Calculated properties

* Hf₆FeNi (No. 12), neutral hydrogen in an interstitial position, relative to the pure elements, supercell of 32 atoms: PBEsol defect formation energy -0.72 eV
* In7GaP7Sb (Cm), neutral In-on-P antisite (site 1 of 7), 32-atom cell: HSE06 computed gap between filled and empty levels 0.000 eV
* Cs2TaOCl5 (I4mm), neutral Cs interstitial, 36-atom cell, from the pure elements: PET-OMat-S+D3(BJ) (machine-learned potential) defect formation energy -1.15 eV
* Rb₂PdSSe (No. 36), (100) facet, t_film = 7.4 Å: HISS computed band gap 1.58 eV
* Zn₂SSe (No. 6), antimony on the sulfur site (site 1 of 3), substituted fraction x = 1/6: PBEsol (remark: doubtful) net spin moment of the cell 0.333 μB, largest spin moment on one atom 0.081 μB
* TaNbAsP (Pc), Zr substituting for Ta (site 1 of 2), 1 in 8: PBEsol computed gap between filled and empty levels 0.000 eV
* tin disulfide (No. 227): LDA bulk modulus 44 GPa; vs expt.: SnS2 (P-3m1): bulk modulus = 27.9 GPa
* In3Te4 (R-3m), Ge substituting for In (site 1 of 2), 1 in 12: r2SCAN+SOC (remark: doubtful: it includes the strain energy of another functional's geometry) substitution energy 0.91 eV